First-principles data

elementary step MoCl2* + * → MoCl* + Cl* on Mo(110) | rev-vdW-DF2 (remark: this method puts whole depositions too far uphill) | reaction energy with each species adsorbed separately: 0.04 eV
the reaction cyclo[CH2CH2CH2CH2CH2CH]* → cyclo[CH2CH2CH2CH2CHCH]* + H* on Ir(211) | r2SCAN+rVV10//rev-vdW-DF2 (remark: not checked against measurements) | reaction energy with each species adsorbed separately: -0.88 eV
the reaction Mo(NH)(PF3)2* → MoN(PF3)2* + H* on Mo/N-terminated β-Mo2N(001) | rev-vdW-DF2 (remark: this method puts whole depositions too far uphill) | reaction energy with each species adsorbed separately: 0.25 eV
splitting of CHCHCHCHCH* into CHCHCH* + C2H2* on the mixed aluminum/rhodium-terminated RhAl(110) surface | rev-vdW-DF2 (remark: not checked against measurements) | reaction energy with each species adsorbed separately: 0.03 eV
bare Ru(0001), reaction AlMe2* → AlMe* + Me* (further dissociation; following AlMe3 → AlMe2* + Me*; the grafted Al is bonded to three Ru of the surface), 1.01 nm² cell | r2SCAN+rVV10 (remark: not checked against measurements; a ligand had already left the adsorbed group, unlike in the equation; the starting fragment isn't quite the equation's; the surface rearranged as it relaxed) | reaction energy to the product at the most stable site found: 0.33 eV
a-SiO2 with a surface OH coverage of 4.1 per nm², reaction Ru(tmm)(CO)3 → Ru(tmm)(CO)2* + CO (Ru(tmm)(CO)3 = tricarbonyl(trimethylenemethane)ruthenium) at a full inhibitor layer of (tert-butyl)(dimethylamino)dimethylsilane (bound by SiMe2(tBu)(NMe2) + H* → SiC6H15* + C2H7N; 2.1 per nm²), surface cell area 1.45 nm² | ωB97M-V//r2SCAN+rVV10 (remark: not checked against measurements; one patch of a glass that a learned potential made; the slab has a lower form) | reaction energy to the adsorbed products, relative to the separated reactants: 1.16 eV | reaction energy from the separated reactants to the separated products: 1.03 eV
N(CH3)2(a) + CH3OH(a) → HN(CH3)2(a) + CH3O(a) on a W(110) surface | rev-vdW-DF2 (remark: not checked against measurements) | reaction energy with each species adsorbed separately: -0.74 eV
clean (111) facet of Cu, reaction Ru(EtCp)2 → Ru(EtCp)* + EtCp* (Ru(EtCp)2 = bis(ethylcyclopentadienyl)ruthenium) at a full inhibitor layer of iodoethane (bound by EtI → C2H5* + I*; 2.7 per nm²), less one molecule per cell,, surface cell area 1.48 nm² | rev-vdW-DF2//r2SCAN+rVV10 (remark: not checked against measurements; the inhibitors move aside, over an unknown barrier) | reaction energy to the adsorbed products, relative to the separated reactants: 0.13 eV
TiN (100), bare, reaction [C4H7O]* + Mo(PhEt)2 → [C4H7O]Mo(PhEt)* + PhEt (Mo(PhEt)2 = bis(ethylbenzene)molybdenum) at a full inhibitor layer of butanal (bound by butanal → C4H7O* + ½ H2; 5.6 per nm²), less one molecule per cell,, surface cell area 1.78 nm² | r2SCAN+rVV10 (remark: not checked against measurements) | reaction energy from the separated reactants to the separated products: 1.28 eV
a-Al2O3 with a surface OH coverage of 7.2 per nm², reaction O-H* + MoO2Br2 → O-MoO2Br* + HBr at a full inhibitor layer of aniline (bound by aniline + OH* → C6H6N* + H2O; 4.5 per nm²), surface cell area 1.11 nm² | r2SCAN+rVV10 (remark: not checked against measurements; one patch of a glass that a learned potential made; the slab has a lower form) | reaction energy from the separated reactants to the separated products: 0.62 eV
AlCl2(a) → AlCl(a) + Cl(a) on NiAl(110)-Al/Ni | rev-vdW-DF2 (remark: this method puts whole depositions too far uphill) | reaction energy with each species adsorbed separately: 0.41 eV